Crystal, Space group, Functional, Volume [A^3/atom]
SrMnZr7O16, No. 1, r2SCAN0, 12.3